First-principles data

| formula | symmetry | system | functional | remark | result |
|---|---|---|---|---|---|
| rutile germanium dioxide | - | Si_Ge-Vac_Ge associate | r²SCAN | Si_Ge–v_Ge(-4) may not be converged; Si_Ge–v_Ge can rearrange into a lower defect | lowest obtained energy ΔE_min at 4.41 Å defect spacing and charge -4, measured from the closest-pair configuration 0.23 eV |
| tetragonal strontium titanate | - | Cr hopping between interstitial positions, charge state +2, unpaired electrons: 4 | HSE06 | The search reached its limit of time before it had tried every likely hop, so a lower path is likelier than usual; The lowest form's or the saddle's largest moves, in the smaller cell and then in HSE06, add up to over 0.8 Å, so HSE06's value is less sure; In earlier runs, with structures that HSE06 relaxed itself, its barrier was 2.00 eV, so r2SCAN's may not suit this or the later methods; this method missed its lab check | 3D migration barrier 1.87 eV |
| BaGa₂O₄ (barium gallate) | Cmc2₁, orthorhombic | (010) slab, top layer Ba, then BaO₂, from the bulk band edges | HSE06 | - | ionisation energy 5.54 eV |
| Ge₅Si₁₁ | P1, triclinic | (001) slab, top layer half a plane of Ge, then Si, Ge and Ge, from the bulk band edges | HSE06 | - | ionisation energy 5.09 eV |
| Ca₅N₆Si₂ | C2/m, monoclinic | Si_N, 4i Wyckoff site with reduced coordinates (0.39, 0, 0.58) | r2SCAN with HSE06 band edges | - | number of unpaired spins in charge state +3 0.00; number of unpaired spins in charge state 0 1; number of unpaired spins in charge state -1 0.00 |
| RbTlSnS2 | C2/m | - | r2SCAN+rVV10 | - | calculated SOC-corrected minimum direct gap 1.22 eV |
| Ag₂S₄SiSr | I222, orthorhombic | N_S, at the chemical potential limit most favorable to the defect | r2SCAN with HSE06 band edges | - | E_f(q = 0, E_F = E_VBM) 2.80 eV; E_f(q = -1, E_F = E_VBM) 2.84 eV |
| Fe₄NbTi | F4̄3m, cubic | (110) slab, top layer half a plane of Fe, then TiNbFe₂ | r²SCAN | - | on-site magnetic moment μ of the outermost Fe atoms 2.92 Bohr magnetons; on-site magnetic moment μ of the outermost Ti atoms 1.20 Bohr magnetons; on-site magnetic moment μ of the outermost Nb atoms 0.88 Bohr magnetons |